At the optB88-vdW on rev-vdW-DF2 geometries level, an ordered monolayer of the amine C12H27N (R-NH2 → RNH2*, R = dodecyl) on pristine Mo(110) (3.58 molecules/nm², 1 per cell) (remark: not checked against measurements; noisy by about 0.05 eV) shows a work function Φ of the uncoated substrate of 4.85 eV.
According to optB88-vdW on rev-vdW-DF2 geometries, an ordered monolayer of the sulfonic acid C12H26O3S (R-SO3H → RSO3* + ½ H2, R = dodecyl) on pristine W(110) (4.72 molecules/nm², 1 per cell) (remark: not checked against measurements; noisy by about 0.05 eV) has a work function Φ of the uncoated substrate of 5.07 eV.
At the optB88-vdW on rev-vdW-DF2 geometries level, an ordered monolayer of the thiol C4H10S (R-SH → RS* + ½ H2, R = butyl) on pristine Cu(111) (4.55 molecules/nm², 1 per cell) (remark: not checked against measurements; noisy by about 0.05 eV) shows a work function Φ of the uncoated substrate of 5.07 eV.
According to optB88-vdW on rev-vdW-DF2 geometries, an ordered monolayer of the thiol C8H18S (R-SH → RS* + ½ H2, R = octyl) on pristine Ru(0001) (5.29 molecules/nm², 1 per cell) (remark: not checked against measurements; noisy by about 0.05 eV) has a work function Φ of the uncoated substrate of 5.32 eV.
At the optB88-vdW on rev-vdW-DF2 geometries level, an ordered monolayer of the thiol C6HF5S (R-SH → RS* + ½ H2, R = pentafluorophenyl) on pristine Au(111) (3.43 molecules/nm², 2 per cell) (remark: not checked against measurements; noisy by about 0.05 eV; without the herringbone reconstruction) shows a work function Φ of the uncoated substrate of 5.49 eV.
At the r²SCAN+rVV10 on rev-vdW-DF2 geometries level, an ordered monolayer of the phosphonic acid C8H19O3P (R-PO(OH)2 → RPO3H* + ½ H2, R = octyl) on pristine Ir(111) (4.49 molecules/nm², 2 per cell) (remark: not checked against measurements) shows a work function Φ of the uncoated substrate of 5.64 eV.
At the optB88-vdW on rev-vdW-DF2 geometries level, an ordered monolayer of the thiol C6H5F9S (R-SH → RS* + ½ H2, R = 1H,1H,2H,2H-perfluorohexyl) on pristine Ag(111) (2.32 molecules/nm², 1 per cell) (remark: not checked against measurements; noisy by about 0.05 eV) shows a work function Φ of the uncoated substrate of 4.79 eV.
According to optB88-vdW on rev-vdW-DF2 geometries, an ordered monolayer of the carboxylic acid C12H24O2 (R-COOH → RCOO* + ½ H2, R = undecyl) on pristine Co(0001) (4.76 molecules/nm², 1 per cell) (remark: not checked against measurements; noisy by about 0.05 eV) has a work function Φ of the uncoated substrate of 5.24 eV.